| Crystal | Space group | Case | Method | Remark | Conduction band minimum below the vacuum level [eV] |
|---|---|---|---|---|---|
| HgZn3Se4 | Pmn21 | (110) surface, ending in HgSe over ZnSe, from the bulk band edges | r2SCAN+rVV10 | - | 4.6 |
| SrTi$_4$O$_8$(001) | P-1, triclinic | outermost layer half a layer of Sr, subsurface 3 O, from the bulk band edges | r2SCAN+U | The ionisation energy lies outside the usual range, so it may be wrong | 0.6 |
| Ba$_2$InO$_3$F(001) | P4/nmm, tetragonal | outermost layer F, subsurface Ba, from the bulk band edges | DFT (r2SCAN) | - | 0.7 |
| Sr$_6$Rh$_5$O$_{15}$(10-11) | R32, rhombohedral | outermost layer half a layer of O, subsurface O, from the bulk band edges | DFT (r2SCAN) | - | 4.5 |